Q: What does LDA on r²SCAN+rVV10 geometries give for a slab model of the monoclinic Hf0.5Zr0.5O2 (111) surface (P21/c, free-standing, 6 cation layers) (Hf and Zr in alternate planes, bare, doped with 1 Si for Hf per 49 Å² cell, dopants in the outermost cation layer) (remark: the same calculation in r2SCAN+rVV10 missed its lab check; includes a lasting rearrangement of the host)?
A: The energy change on moving Si from the middle of the film to this site (negative if favorable) is -1.984 eV per Si.

Task: estimate the r²SCAN on r²SCAN+rVV10 geometries result for a free-standing (110) film of 6 cation layers cut from rutile (P42/mnm) TiO2 (2×1 cell, bare, doped with 1 Si for Ti per 38 Å² cell, dopants in the second cation layer) (remark: the same calculation in r2SCAN+rVV10 missed its lab check).
Answer: energy change on moving Si from the middle of the film to this site (negative if favorable) -0.064 eV per Si